Calculated properties

compound & symmetry & theory & remark & energy of mixing from RbKNa2Se2 and RbKNa2S2 in the P4mm structure [meV/atom] \\
\hline
Rb2K2Na4SeS3 & I4mm & r²SCAN+D4 & doubtful: it includes the strain energy of another functional's geometry & 4.270 \\
orthorhombic ordered Rb$_{0.5}$K$_{0.5}$NaSe$_{0.5}$S$_{0.5}$ & Imm2 & HSE06 & doubtful: it includes the strain energy of another functional's geometry & 4.170 \\